First-principles data

crystal; symmetry; case; theory; remark; result
MgCd₇SSe₇; No. 156; (0001) plane strained biaxially by -1%; HSE; -; calculated E_gap 1.66 eV
Co₄Ni₄AsP₃; No. 107; at 10 gigapascals; WC; -; cell volume per atom 10.8 Å^3/atom
Sr₂GeO₄; No. 11; -; r²SCAN; -; calculated E_gap 4.39 eV
Ta-Mn-Fe-Sn compound TaMnFeSn; No. 216; -; HISS; -; wavenumber of the lowest-lying optical phonon at the Brillouin zone centre (negative if imaginary) 171.5 cm^-1
rubidium thallium iodide Rb₂TlI₃; No. 71; (001) plane strained biaxially by -0.75%; LDA; without LO-TO splitting; ω_max(Γ) 107 cm^-1
gallium aluminum nitride GaAl₃N₄; No. 12; -; r²SCAN; -; E_form -1.12 eV per atom
barium copper bismuth telluride BaCuBiTe₃; No. 11; -; GGA-PBEsol; -; cell volume per atom 32.5 Å^3/atom
Ta-Ir-Cu compound TaIrCu₂; No. 139; -; vdW-DF; -; cell volume per atom 14.7 Å^3/atom
Ta4CN3; Pmm2; -; mBEEF; -; E_form -0.93 eV per atom
magnesium nickel gold nitride MgNi₂AuN; No. 123; -; AM05; -; cell volume per atom 11.8 Å^3/atom
copper niobium antimonide CuNb₂Sb₃; No. 115; under uniaxial strain of -0.75% in the [001] direction; r²SCAN; -; "average DOS within approximately ±0.2 eV of the Fermi level 0.530 states/eV per atom; strain energy Es 0.586 meV/atom; uniaxial stress (+ tensile, − compressive) -1.419 GPa"
Mg3BN3; P4/mmm; +2.4% uniaxial strain along [001]; GGA-PBEsol; -; calculated E_gap 0.35 eV